Simulation summary

SevenNet-0+D3(BJ) (machine-learned potential) run on copper metasilicate [Pmma], +1% (001) biaxial strain, out-of-plane dimension fixed (remark: not the ground state) finished: lowest ω_opt(Γ) (< 0 if imaginary) = 50.73 cm^-1
GGA-PBEsol run on CsKH₂ [R3m], lattice parameters set to RbKH₂ values finished: lowest ω_opt(Γ) (< 0 if imaginary) = 66.55 cm^-1, direction-averaged optical dielectric constant = 3.297, n∞ (orientational average) = 1.816, extraordinary minus ordinary refractive index = 0.032